Calculated properties

Compound & Space group & System & Theory & Remark & Result \\
\hline
the reaction TaNBr3* + H* → TaNBr2* + HBr* on N-terminated ε-TaN(10-11) & - & - & harmonic transition-state theory on RPBE//rev-vdW-DF2 & only an estimate, as no saddle converged & 200 °C forward rate constant per site at unit coverages, log10(k/s⁻¹) -9.9; 300 °C forward rate constant per site at unit coverages, log10(k/s⁻¹) -5.7; 400 °C forward rate constant per site at unit coverages, log10(k/s⁻¹) -2.8; log10 of the reverse rate coefficient in s⁻¹ per surface site at 300 °C, for unit coverages of the reacting species 11.0 \\
uncovered (110) face of molybdenum & - & surface Mo atom (bonded to 10 Mo, and to Cl of the adsorbate; 0.1 Å above the adsorbate-free surface's top heavy atom) beside intact adsorbed HCl, coverage 0.89 per nm² & r²SCAN ΔSCF on r²SCAN+rVV10 geometries & at best metastable, as a reacted form is lower & EB(Mo 3d5/2) (EF = 0, calibrated to one experimental line) 227.77 eV; binding energy offset of the molybdenum 3d5/2 photoemission peak from the substrate's own peak -0.12 eV; Mo 3d5/2 core-level shift excluding final-state screening, relative to the same line of the substrate 0.03 eV; Mo 3d5/2 XPS shift due to final-state effects, measured from the substrate's own peak -0.15 eV \\
NiSi & Pnma & interstitial H, most stable site, H taken from H2 gas & r²SCAN+rVV10 on rescaled r²SCAN geometries & not checked against measurements & solution energy E_sol excluding zero-point energy 1.00 eV; zero-point-corrected dissolution energy (zero-point term from r²SCAN) 1.02 eV \\
indium at the coincidence-lattice interface between the (001) faces of Mo and TiN & - & one solute atom per 0.79 nm², matched at 8:9 surface cells, rotated by 45°, TiN strained by -0.7% and -0.7% & r2SCAN meta-GGA & not checked against measurements; an idealized interface, with no sites tried inside the TiN & impurity segregation energy from substitutional solution in bulk molybdenum, energetically most favourable site (negative if bound) -1.37 eV \\